Computed values

compound, symmetry, system, functional, remark, result
amorphous Al2O3 bearing 7.2 OH groups per square nanometer, -, "surface O atom (bonded to H and 2 Al, and to Ti of the adsorbate; donating an H bond to O; 1.4 Å below the adsorbate-free surface's top heavy atom) beside intact adsorbed TiF4, coverage 0.90 × 10¹⁴ cm⁻²", PBEsol ΔSCF on r2SCAN+rVV10 geometries, "its lab check passed, but had no case like this; one small patch, and a learned potential made the glass; the surface is metastable, as it has a lower form; partly dissociated, with a bond stretched by over 18%; a bond of the surface opens", "core-level O 1s binding energy (from the vacuum level of the adsorbate-free surface, calibrated to one measured line) 537.17 eV; core-level O 1s binding-energy shift (relative to the substrate's own line) 1.13 eV"
cubic CeO2, -, titanium interstitial (Ti_i), DFT (r2SCAN), -, Bader charge of the Ti atom (defect charge +4) 2.19 e; Bader charge of the Ti atom (defect charge +2) 1.78 e
Rh, #225, "substrate-free layer, 0.76 nm thick, parallel to the (100) plane, 4-atomic-layer film with current flowing along [001] at 300 K", PBEsol on rescaled r2SCAN geometries, not checked against measurements; functionals differ widely on its moments, ballistic conductance per width (Fermi level shifted by -0.2 eV) 22.0 G₀/nm; ballistic conductance per width (Fermi level shifted by -0.1 eV) 24.6 G₀/nm; ballistic conductance per width (Fermi level shifted by +0.1 eV) 19.8 G₀/nm; ballistic conductance per width (Fermi level shifted by +0.2 eV) 15.5 G₀/nm
gaseous In(allyl)3, -, name: tris(allyl)indium, r2SCAN-D4//ωB97X-D3(BJ), not checked against measurements, vertical ionization energy 7.29 eV; adiabatic ionization energy 6.81 eV; vertical electron affinity 0.34 eV; adiabatic electron affinity 1.21 eV; anion vertical detachment energy 1.61 eV
clean (111) surface of copper, -, "surface Cu atom (bonded to 9 Cu, and to S of the adsorbate; level with the adsorbate-free surface's top heavy atom; one of 2 alike) beside reacted SOCl2 (split into OS (on Cu) and 2 × Cl (on Cu)), coverage 1.14 × 10¹⁴ cm⁻²", r2SCAN+rVV10, other products may be lower, shortest bond length Cu-Cu 2.47 Å; longest bond length Cu-Cu 2.66 Å; bond length Cu-S (to the adsorbate) 2.23 Å
hawleyite (CdS), -, "silicon interstitial (Si_i), chemical potentials referenced to the elemental phases", r2SCAN with HSE06 band edges, a lower state may be missing; the guest may have taken a host atom's site; not checked against measurements, formation energy with Fermi level in mid gap 2.12 eV; most stable charge with Fermi level in mid gap 2 e
H⁺ fragment ion production via e⁻ + AlH2(CF3) → AlH(CF3) + H⁺ + 2e⁻ in the gas phase, -, -, B2GP-PLYP-D3(BJ)//ωB97X-D3(BJ), not checked against measurements, thermochemical threshold energy at 0 K 17.08 eV
amorphous SiO2 (1.4 free OH per nm²), -, "ligand transfer O* + NbF5 → O-NbF4* + F*, which hands F to a top Si atom (originally bonded to 4 O), 1.45 nm^2 surface supercell", r2SCAN+rVV10, "not checked against measurements; a lower path may exist; one patch of a glass that a learned potential made; the site is in a strained three-membered ring; the surface is metastable, as it has a lower form", activation barrier (from the adsorbed state) 1.14 eV; transition-state energy (relative to the separated reactants) -0.09 eV; reverse barrier 1.52 eV; overall barrier (largest rise from any state to a later one) 1.14 eV
organosilicate glass (SiCOH) with 25% of the bridging O atoms replaced by CH2 (Si32C16O48H32 supercell), -, "reaction Si-C + HCl → Si-Cl + H-C of one molecule with one Si-C bond, activated complex formed at one 1.84 Å bond taken as typical, where the attacked silicon bonds to 3 O and 1 C and the departing carbon to 2 H and 2 Si, making angles of 105°, 106° and 132° with the bond", r2SCAN+rVV10, the glass is a bond-switching model, imaginary wavenumber with the rest of the glass held still 160 cm-1; distance from the attacked Si to the leaving C 2.06 Å; distance from the attacked Si to the molecule's Cl 2.55 Å; distance from the molecule's Cl to the transferred H 2.37 Å; distance from the leaving C to the transferred H 1.11 Å
amorphous HfO2 surface bearing 6.7 OH groups per nm², -, "tetrakis(dimethylamido)hafnium adsorbed on a full inhibitor layer of chlorotrimethylsilane (bound by SiMe3Cl + H* → SiC3H9* + HCl; 2.5 per nm²), in-plane cell area 1.19 nm², pressure of the gas 10 Pa", transition-state theory on rev-vdW-DF2//r2SCAN+rVV10, not checked against measurements; one patch of a glass that a learned potential made; with estimated vibrations, "log10 of the equilibrium fractional coverage by the intact molecule, ignoring reactions (250 °C) -9.0"
"In-Ga-Zn oxide (amorphous, 2:1:1 metal atomic ratio)", -, "Ga atom (bonded to 4 O; 2.66 Å from the defect) at interstitial H (charge -1; as a hydroxyl; nearest metals Ga at 2.4 Å, Ga at 2.7 Å, In at 2.7 Å, Ga at 2.8 Å and Ga at 3.1 Å)", DFT (r2SCAN), "such values missed their lab check; a learned potential made the glass; the structure isn't a minimum in HSE06; it may ionize in a larger cell; metals trap two of the electrons, and in HSE06 such forms are almost never as stable as charge +1", quadrupole coupling C_Q of ⁷¹Ga 8.3 MHz; field-gradient asymmetry η 0.63
the gas-phase reaction NbF5(py) → NbF5 + pyridine, -, py: pyridine, PBE0-D3(BJ), -, Nb-N distance to the leaving ligand in the reactant 2.320 Å; total Wiberg-Mayer bond order to the leaving ligand 0.34; relaxed force constant of the bond that breaks 118 N/m; Bader charge on the leaving ligand in the reactant 0.15 e; electronic dissociation energy to unrelaxed fragments 166 kJ/mol
"Ge-doped m-Hf0.5Zr0.5O2 (P21/c), 6.25 cat% Ge", -, "lattice-matched to the polar phase's (001) plane under +1% biaxial strain, own minimum-energy orientation, cation disorder from a single Hf15Zr15Ge2O64 SQS", r2SCAN+rVV10, -, mean Bader charge of Ge 2.53 e; mean Bader charge of Hf 2.72 e; mean Bader charge of Zr 2.69 e; mean Bader charge of O -1.35 e
Li2La2Ge3, Cmcm, "r2SCAN structure, axes a < c < b", r2SCAN + Boltzmann transport with a constant mean free path, "this method missed its lab check; a component's sign depends on the scattering that is assumed; the bands' parts of the mean Hall coefficient nearly cancel, so unequal scattering could change even its sign; so anisotropic that a polycrystal's value can lie far from the mean", ordinary weak-field Hall coefficient at 295 K (negative if electron-like) (field along a) -9.67 ×10⁻¹⁰ m³/C; ordinary weak-field Hall coefficient at 295 K (negative if electron-like) (field along b) 4.60 ×10⁻¹⁰ m³/C; ordinary weak-field Hall coefficient at 295 K (negative if electron-like) (field along c) 33.1 ×10⁻¹⁰ m³/C; ordinary weak-field Hall coefficient at 295 K (negative if electron-like) (averaged over directions) 9.36 ×10⁻¹⁰ m³/C
hydrogenated amorphous silicon carbon nitride (SiCN:H) with 39 at.% H (model composition Si36N22C28H54), -, "reaction Si-C + HF → Si-F + H-C of one molecule with one Si-C bond, at one 1.91 Å bond picked as typical, with the attacked Si bonded to 1 N and 3 C, and the leaving C to 4 Si at angles of 99°, 102° and 108° to the bond, in the product", r2SCAN+rVV10, the glass is a bond-switching model, Bader charge of the attacked Si 2.97 e; Bader charge of the leaving C -2.12 e; Bader charge of the molecule's F -0.87 e; Bader charge of the transferred H 0.05 e
fluorinated β-Ga2O3(010) with 11.6 F/nm², -, "ligand transfer F* + GeCl4 → Cl* + GeFCl3, which hands Cl to a top Ga atom (originally bonded to 3 F and 2 O), 1.37 nm^2 surface supercell", RPBE//r2SCAN+rVV10, "r2SCAN+rVV10 missed its lab check on barriers; the surface is metastable, as it has a lower form", activation barrier (from the adsorbed state) 0.35 eV; transition-state energy (relative to the separated reactants) 0.91 eV; reverse barrier (from the adsorbed products) 0.29 eV
"In-Ga-Zn oxide (amorphous, 1:1:4 metal atomic ratio)", -, "O atom (bonded to 4 Zn; 3.38 Å from the defect) at interstitial H (charge +1; as a hydroxyl; nearest metals Zn at 2.3 Å, Zn at 2.5 Å, Zn at 2.5 Å, In at 2.6 Å and Ga at 2.7 Å)", LAK on r2SCAN geometries, such values missed their lab check; a learned potential made the glass, quadrupole coupling C_Q of ¹⁷O -2.77 MHz
amorphous phase of InGaZnO4 (270 K/ps quench), -, "O atom (neighbours Ga at 1.99 Å (which has 5 O), In at 2.06 Å (4 O), In at 2.07 Å (5 O); 3.16 Å from the defect) at an O vacancy (charge 0; the missing O was bonded to 2 In, 1 Ga and 1 Zn; nearest metals Zn at 1.8 Å, In at 1.9 Å, In at 2.7 Å, Ga at 3.3 Å and Ga at 3.5 Å)", LAK on r2SCAN geometries, such values missed their lab check; a learned potential made the glass; includes a lasting rearrangement of the glass, quadrupole coupling C_Q of ¹⁷O 5.09 MHz; field-gradient asymmetry η 0.33
MoOI3 on Mo(321), -, -, detailed balance with unit sticking on rev-vdW-DF2, "this method missed its lab check on binding energies; a pose with a barely broken bond is lower; some starts fell apart, so it may be short-lived", log10 of the desorption rate constant in s⁻¹ (200 °C) -59.8; log10 of the desorption rate constant in s⁻¹ (300 °C) -46.0; log10 of the desorption rate constant in s⁻¹ (400 °C) -36.4
SiGe (F-43m) with Pb on 3.12% of the Si sites (7.3×10²⁰ cm⁻³), -, "ordered alloy, periodic array of neutral dopants, at the undoped r2SCAN lattice, no spin-orbit coupling", LAK on r2SCAN geometries, not checked against measurements, "band velocity relative to the undoped band's (corrected for the array's band folding, conduction band, at the level that one electron per dopant would reach) 1; spectral weight kept by the unfolded band (conduction band, at the level that one electron per dopant would reach) 92 %; share of the band on Pb (conduction band, at the level that one electron per dopant would reach) 2.2 %; share of the band on the replaced atom before doping (conduction band, at the level that one electron per dopant would reach) 1.5 %"
otherwise hydrogen-covered silicon (001)-(2×1) surface, -, "reaction Ge2H6(g) → Ge2H5* + H* (dissociative adsorption) at the two atoms of one dimer (bare Ge and bare Ge), periodic surface cell, 2.36 nm²", r2SCAN+rVV10, this method missed its lab check on barriers, activation barrier (from the adsorbed state) 0.52 eV; transition-state energy (relative to the separated reactants) -0.01 eV; reverse barrier 2.11 eV; overall barrier (largest rise from any state to a later one) 0.52 eV
the first transition state in the aqueous cleavage of the Ge-H bond of Ge(SiH3)2F-H (a cluster model of SiGe) by F⁻, -, "3 further explicit waters, etchant at 1 mol/L, associative path; at this point: Ge-O forms and 2 H transfers", B3LYP-D4/C-PCM, -, Ge-H distance (bond to the leaving group) 1.541 Å; magnitude of the imaginary frequency 676 cm-1; Ge-O distance (forming bond) 2.113 Å; angle between the forming bond and the bond to the leaving group 90 degrees
"a single Ir adatom at an A step (with a square microfacet), with Ni in every second site of its edge, of Ir(111)", -, -, transition-state theory on PBEsol, "the same calculation in r2SCAN+rVV10 missed its lab check on barriers; the adatom is metastable, as it's lower once it enters or rearranges the surface; the added element's arrangement is assumed", rate per path of descending the step by a hop (25 °C) 0.0025 s⁻¹; rate per path of descending the step by a hop (100 °C) 2.4 s⁻¹; rate per path of descending the step by a hop (250 °C) 5900 s⁻¹; rate per path of descending the step by a hop (400 °C) 460000 s⁻¹
"In-Ga-Zn oxide (amorphous, 1:3:2 metal atomic ratio)", -, "Ga atom (bonded to 4 O at 1.85 to 1.97 Å), quenched structure 4, no defects", LAK on r2SCAN geometries, such values missed their lab check; a learned potential made the glass, quadrupole coupling C_Q of ⁷¹Ga -19.9 MHz